Calculated properties

Crystal  Space group  Case  Theory  Result
Cd₂P₃I  C2/c, No. 15  at 600 kelvin  DFT-r2SCAN  phonon thermal conductivity 1.1 W m-1 K-1; κL (isotopically pure) 1.1 W m-1 K-1; κph with boundary scattering for 100 nm grains 0.83 W m-1 K-1; phonon thermal diffusivity 0.67 mm²/s; isochoric volumetric heat capacity 1.66 MJ/(m³ K); heat-capacity-weighted phonon–phonon linewidth in per cent of frequency 5.5
Y₂FeCrO₆  P2₁/c, No. 14  at 300 kelvin  r²SCAN+U  a-axis phonon thermal conductivity κph 6.6 W m-1 K-1; b-axis lattice thermal conductivity 6.5 W m-1 K-1; c-axis lattice thermal conductivity 6.8 W m-1 K-1
2H-LiNbS₂  P6₃/mmc, No. 194  at 600 kelvin  DFT-r2SCAN  a-axis phonon thermal conductivity κph 8.6 W m-1 K-1; b-axis lattice thermal conductivity 8.6 W m-1 K-1; c-axis lattice thermal conductivity 1.3 W m-1 K-1
taaffeite (Mg₃BeAl₈O₁₆)  -  at 300 kelvin  DFT-r2SCAN  a-axis phonon thermal conductivity κph 23 W m-1 K-1; b-axis lattice thermal conductivity 23 W m-1 K-1; c-axis lattice thermal conductivity 23 W m-1 K-1